Calculated properties

We ran r2SCAN on cobalt thiogallate (CoGa₂S₄) (I4̄2m) and found that its cell volume per atom is 20.6 Å^3/atom.